Simulation summary

We ran PET-MAD-S 1.6+D3(BJ) (machine-learned potential) on In2S5 (space group C2/m) and found that its enthalpy of formation is -0.44 eV atom⁻¹. We ran SevenNet-0 (machine-learned potential) on Co3Ag2Al (space group C2/m) and found that its enthalpy of formation is 0.10 eV atom⁻¹. We ran PET-OMat-S (machine-learned potential) on V5Tl (space group Cmmm) and found that its enthalpy of formation is 0.19 eV atom⁻¹. We ran GGA-PBEsol on BaPb4Te2S3 (space group Imm2) and found that its enthalpy of formation is -0.73 eV atom⁻¹.